Calculated properties

Compound	Case	Functional	Remark	Result
gaseous SeHEt	name: ethylhydridoselenium	G0W0@ωB97X-D3(BJ)//ωB97X-D3(BJ)	not checked against measurements	binding energy of occupied level 8, counted from the highest, with levels of like energy grouped 20.1 eV; binding energy of occupied level 9, counted from the highest, with levels of like energy grouped 22.3 eV; binding energy of occupied level 10, counted from the highest, with levels of like energy grouped 25.0 eV
gaseous GaMe2(NCO)	name: (isocyanato)dimethylgallium	G0W0@ωB97X-D3(BJ)//ωB97X-D3(BJ)	not checked against measurements	binding energy of occupied level 8, counted from the highest, with levels of like energy grouped 17.5 eV; binding energy of occupied level 9, counted from the highest, with levels of like energy grouped 22.4 eV; binding energy of occupied level 10, counted from the highest, with levels of like energy grouped 22.6 eV; binding energy of occupied level 11, counted from the highest, with levels of like energy grouped 26.4 eV; binding energy of occupied level 12, counted from the highest, with levels of like energy grouped 28.2 eV; binding energy of occupied level 13, counted from the highest, with levels of like energy grouped 33.1 eV
gaseous TeI2	name: tellurium diiodide	G0W0@ωB97X-D3(BJ)//ωB97X-D3(BJ)	not checked against measurements	binding energy of occupied level 8, counted from the highest, with levels of like energy grouped 21.4 eV; binding energy of occupied level 9, counted from the highest, with levels of like energy grouped 22.6 eV
gaseous Te(SMe)2	name: bis(methanethiolato)tellurium	G0W0@ωB97X-D3(BJ)//ωB97X-D3(BJ)	not checked against measurements	binding energy of occupied level 8, counted from the highest, with levels of like energy grouped 17.9 eV; binding energy of occupied level 9, counted from the highest, with levels of like energy grouped 20.3 eV; binding energy of occupied level 10, counted from the highest, with levels of like energy grouped 21.6 eV; binding energy of occupied level 11, counted from the highest, with levels of like energy grouped 24.1 eV; binding energy of occupied level 12, counted from the highest, with levels of like energy grouped 24.4 eV
gaseous InH3(SMe2)	name: (dimethyl sulfide)trihydridoindium	G0W0@ωB97X-D3(BJ)//ωB97X-D3(BJ)	not checked against measurements	binding energy of occupied level 8, counted from the highest, with levels of like energy grouped 16.1 eV; binding energy of occupied level 9, counted from the highest, with levels of like energy grouped 16.3 eV; binding energy of occupied level 10, counted from the highest, with levels of like energy grouped 20.5 eV; binding energy of occupied level 11, counted from the highest, with levels of like energy grouped 23.4 eV; binding energy of occupied level 12, counted from the highest, with levels of like energy grouped 23.7 eV; binding energy of occupied level 13, counted from the highest, with levels of like energy grouped 26.1 eV
gaseous Al(O2CH)	name: (formato)aluminium	G0W0@ωB97X-D3(BJ)//ωB97X-D3(BJ)	not checked against measurements	binding energy of occupied level 8, counted from the highest, with levels of like energy grouped 31.2 eV; binding energy of occupied level 9, counted from the highest, with levels of like energy grouped 34.4 eV
gaseous Sn(CH2SiMe3)Cl3	name: trichloro(trimethylsilylmethyl)tin	G0W0@ωB97X-D3(BJ)//ωB97X-D3(BJ)	not checked against measurements	binding energy of occupied level 8, counted from the highest, with levels of like energy grouped 14.3 eV; binding energy of occupied level 9, counted from the highest, with levels of like energy grouped 14.7 eV; binding energy of occupied level 10, counted from the highest, with levels of like energy grouped 15.0 eV; binding energy of occupied level 11, counted from the highest, with levels of like energy grouped 15.3 eV; binding energy of occupied level 12, counted from the highest, with levels of like energy grouped 16.1 eV; binding energy of occupied level 13, counted from the highest, with levels of like energy grouped 16.7 eV
gaseous SbO2Br	name: bromodioxoantimony	G0W0@ωB97X-D3(BJ)//ωB97X-D3(BJ)	not checked against measurements	binding energy of occupied level 8, counted from the highest, with levels of like energy grouped 25.6 eV; binding energy of occupied level 9, counted from the highest, with levels of like energy grouped 28.7 eV; binding energy of occupied level 10, counted from the highest, with levels of like energy grouped 29.4 eV